{"formula": "AuGaC2O6", "sg": "#148", "xc": "GGA-PBE", "volume [Å³/atom]": 11.4}
{"formula": "CsKSnCl6", "sg": "#216", "case": "-0.8% uniaxial strain along [001]", "xc": "rev-vdW-DF2", "mean electron mass [m_e]": 0.46}